We ran r2SCAN on the (0001) surface of NiCoAsO6 (P-31c) (ending in half a plane of Ni over 3 O) and found that its work function is 6.6 eV.